Computed values

Compound, Space group, System, Method, CQ(⁷³Ge) [MHz], Integrated spin magnetization in the atom's Voronoi volume [electrons]
rutile GeO2, P42/mnm, "Pd on Ge's site, charge -1, spin 1/2, about C2h symmetry, nucleus: Ge with 6 O at 1.86 to 1.92 Å, 3.43 Å from the atom with the most spin, mean of 2 alike", r2SCAN on HSE06 geometries, 11.2, 0.002